{"formula": "MnTeSe4", "sg": "P2/m", "xc": "r²SCAN+rVV10", "interlayer spacing in the crystal [Å]": 5.85, "shortest interlayer contact distance d_min [Å]": 3.44}
{"formula": "C8H4MnO4", "sg": "P2/c", "xc": "r²SCAN+rVV10", "interlayer spacing in the crystal [Å]": 13.31, "shortest interlayer contact distance d_min [Å]": 1.96}
{"formula": "Br7Ta3Te", "sg": "Cm", "xc": "r²SCAN+rVV10", "interlayer spacing in the crystal [Å]": 6.73, "shortest interlayer contact distance d_min [Å]": 3.68}
{"formula": "Ag2As2Se5", "sg": "C2/m", "xc": "r²SCAN+rVV10", "interlayer spacing in the crystal [Å]": 9.37, "shortest interlayer contact distance d_min [Å]": 3.66}
{"formula": "C12H10Cl2Cu2N2", "sg": "P21/c", "xc": "r²SCAN+rVV10", "interlayer spacing in the crystal [Å]": 5.32, "shortest interlayer contact distance d_min [Å]": 2.24}
{"formula": "AsSe4Te", "sg": "C2/m", "xc": "r²SCAN+rVV10", "interlayer spacing in the crystal [Å]": 6.16, "shortest interlayer contact distance d_min [Å]": 3.58}
{"formula": "Mo2Te6Ti", "sg": "C2/m", "xc": "r²SCAN+rVV10", "interlayer spacing in the crystal [Å]": 6.97, "shortest interlayer contact distance d_min [Å]": 3.97}
{"formula": "C10H8CoN6O4S2", "sg": "P-1", "xc": "r²SCAN+rVV10", "interlayer spacing in the crystal [Å]": 5.13, "shortest interlayer contact distance d_min [Å]": 2.30}
{"formula": "Ta2VTe6", "sg": "C2/m", "xc": "r²SCAN+rVV10", "interlayer spacing in the crystal [Å]": 6.75, "shortest interlayer contact distance d_min [Å]": 3.82}
{"formula": "Ni3IrTe8", "sg": "C2/m", "xc": "r²SCAN+rVV10", "interlayer spacing in the crystal [Å]": 5.31, "shortest interlayer contact distance d_min [Å]": 3.45}
{"formula": "IrTe4V", "sg": "Pmn21", "xc": "r²SCAN+rVV10", "interlayer spacing in the crystal [Å]": 6.40, "shortest interlayer contact distance d_min [Å]": 3.78}
{"formula": "BiTe3Zr4", "sg": "Pmmn", "xc": "r²SCAN+rVV10", "interlayer spacing in the crystal [Å]": 7.15, "shortest interlayer contact distance d_min [Å]": 3.84}